Computed values

[RPBE] CuAl2 in No. 140, Ga_Cu (remark: not checked against measurements): formation energy relative to that of Ga's most stable site (extreme Cu-rich limit, where a native defect costs no energy) = 0.99 eV, formation energy relative to that of Ga's most stable site (extreme Al-rich limit, where a native defect costs no energy) = 0.00 eV, formation energy relative to that of Ga's most stable site (chemical potentials midway between their two extremes) = 0.43 eV